Calculations on substitutional oxygen on the nitrogen site paired with substitutional germanium on the aluminum site in wurtzite AlN (charge 0, Cs symmetry, atom: the defect's O, with 3 Al as neighbours) with PBEsol at r2SCAN's lattice yield a highest local vibrational mode (LVM) frequency with only this atom allowed to move of 620 cm⁻¹.

Calculations on substitutional nitrogen on the oxygen site paired with substitutional magnesium on the aluminum site in corundum (Al₂O₃) (charge +1, C1 symmetry, atom: the defect's Mg, with 5 O and 1 N as neighbours) with r²SCAN yield a highest local vibrational mode (LVM) frequency with only this atom allowed to move of 574 cm⁻¹, a single-atom vibrational frequency along the axis of intermediate stiffness with all other atoms frozen of 408 cm⁻¹ and an Einstein-oscillator wavenumber ν̃_E for one atom vibrating along its axis of smallest force constant in an otherwise rigid lattice of 369 cm⁻¹.

Calculations on interstitial C in 3C-SiC (space group F-43m) (3C polytype, charge 0, D2d symmetry, atom: the defect's C, with 1 C and 2 Si as neighbours) with r²SCAN (remark: the ground state's spin is unsure) yield a highest local vibrational mode (LVM) frequency with only this atom allowed to move of 1067 cm⁻¹, a single-atom vibrational frequency along the axis of intermediate stiffness with all other atoms frozen of 926 cm⁻¹ and an Einstein-oscillator wavenumber ν̃_E for one atom vibrating along its axis of smallest force constant in an otherwise rigid lattice of 328 cm⁻¹.

With RPBE at r2SCAN's lattice, we obtain for an oxygen-site vacancy paired with substitutional boron on the beryllium site in wurtzite BeO (space group P6₃mc) (charge +1, C3v symmetry, atom: the defect's B, with 3 O as neighbours) a highest local vibrational mode (LVM) frequency with only this atom allowed to move of 733 cm⁻¹.

Calculations on C on O's site next to Sr on Hf's site in HfZrO4 (space group Pc) (polar orthorhombic phase, Hf and Zr in alternate (001) planes, charge -2, at a 4-fold site of O, C1 symmetry, atom: the defect's C, with 1 O, 2 Zr, 1 Hf and 1 Sr as neighbours) with r²SCAN yield a highest local vibrational mode (LVM) frequency with only this atom allowed to move of 839 cm⁻¹, a single-atom vibrational frequency along the axis of intermediate stiffness with all other atoms frozen of 579 cm⁻¹ and an Einstein-oscillator wavenumber ν̃_E for one atom vibrating along its axis of smallest force constant in an otherwise rigid lattice of 502 cm⁻¹.

With r²SCAN, we obtain for a substitutional carbon atom paired with a substitutional aluminum atom in diamond-cubic Ge (at the measured lattice, charge -1, C3v symmetry, atom: the defect's C, with 1 Al and 3 Ge as neighbours) a highest local vibrational mode (LVM) frequency with only this atom allowed to move of 545 cm⁻¹, a single-atom vibrational frequency along the axis of intermediate stiffness with all other atoms frozen of 495 cm⁻¹ and an Einstein-oscillator wavenumber ν̃_E for one atom vibrating along its axis of smallest force constant in an otherwise rigid lattice of 494 cm⁻¹.

With r²SCAN, we obtain for substitutional fluorine on the oxygen site paired with substitutional aluminum on the scandium site in cubic Sc₂O₃ (space group Ia3̄) (charge +1, C1 symmetry, atom: the defect's Al, with 5 O and 1 F as neighbours) a highest local vibrational mode (LVM) frequency with only this atom allowed to move of 417 cm⁻¹, a single-atom vibrational frequency along the axis of intermediate stiffness with all other atoms frozen of 403 cm⁻¹ and an Einstein-oscillator wavenumber ν̃_E for one atom vibrating along its axis of smallest force constant in an otherwise rigid lattice of 356 cm⁻¹.

With r²SCAN, we obtain for substitutional oxygen on the arsenic site paired with substitutional magnesium on the gallium site in ZB GaAs (charge 0, Cs symmetry, atom: the defect's Mg, with 1 O and 3 As as neighbours) a highest local vibrational mode (LVM) frequency with only this atom allowed to move of 324 cm⁻¹, a single-atom vibrational frequency along the axis of intermediate stiffness with all other atoms frozen of 253 cm⁻¹ and an Einstein-oscillator wavenumber ν̃_E for one atom vibrating along its axis of smallest force constant in an otherwise rigid lattice of 243 cm⁻¹.

Calculations on interstitial hydrogen paired with substitutional zirconium on the yttrium site in cubic Y₂O₃ (charge -1, C1 symmetry, atom: the defect's H, with 4 Y and 6 O as neighbours) with r²SCAN yield a highest local vibrational mode (LVM) frequency with only this atom allowed to move of 1174 cm⁻¹, a single-atom vibrational frequency along the axis of intermediate stiffness with all other atoms frozen of 1104 cm⁻¹ and an Einstein-oscillator wavenumber ν̃_E for one atom vibrating along its axis of smallest force constant in an otherwise rigid lattice of 931 cm⁻¹.

With r²SCAN, we obtain for substitutional silicon on the zirconium site paired with substitutional carbon on the oxygen site in monoclinic ZrO₂ (charge -2, at a 4-fold site of O, C1 symmetry, atom: the defect's C, with 1 Si, 3 Zr and 3 O as neighbours) (remark: the structure may be metastable in r2SCAN) a highest local vibrational mode (LVM) frequency with only this atom allowed to move of 776 cm⁻¹, a single-atom vibrational frequency along the axis of intermediate stiffness with all other atoms frozen of 608 cm⁻¹ and an Einstein-oscillator wavenumber ν̃_E for one atom vibrating along its axis of smallest force constant in an otherwise rigid lattice of 556 cm⁻¹.

With PBEsol at r2SCAN's lattice, we obtain for substitutional magnesium on the boron site paired with substitutional carbon on the nitrogen site in cubic BN (charge -1, C3v symmetry, atom: the defect's C, with 3 B and 1 Mg as neighbours) a highest local vibrational mode (LVM) frequency with only this atom allowed to move of 990 cm⁻¹.